compound	case	functional	remark	energy relative to 0.833 rutile TiO2 + 0.167 rutile SnO2 [meV per formula unit]
a (100) superlattice of rutile TiO2 and SnO2	5 and 1 cation planes in turn, stress-free	r2SCAN+rVV10	not checked against measurements; the rutile cell can't hold a distortion that may lower it	36.5